DFT results

The (100) surface of U3O8 (space group Cmmm) (3.5 Å film) was studied in GGA-PBEsol, where its mean distance to the nearest neighbour equals 2.084 Å, its distance between the film's outermost nuclei equals 2.427 Å and its shortest distance between two atoms equals 2.062 Å.